Simulation summary

compound  space group  case  theory  remark  result
zincite (ZnO)  -  (Mg_Zn–V_Zn) defect complex, charge +1, spin 3/2, about Cs symmetry, nucleus: Zn with 4 O at 1.94 to 2.01 Å, 3.97 Å from the atom with the most spin, mean of 2 alike  r2SCAN on HSE06 geometries  -  C_Q(⁶⁷Zn) 13.7 MHz; Voronoi spin population of the atom 0.011 electrons
InGaZnO4  P2/m  point defect V_Ga, Ga and Zn ordered in rows, charge -2, spin 1/2, about Cs symmetry, nucleus: Zn with 4 O at 1.95 to 2.01 Å, 1.97 Å from the atom with the most spin, mean of 2 alike  HSE06  this charge is never the stable one; a lower, rearranged state exists; the state is in doubt; the sign means little, as η is near 1  C_Q(⁶⁷Zn) 11.2 MHz; quadrupole asymmetry parameter 0.96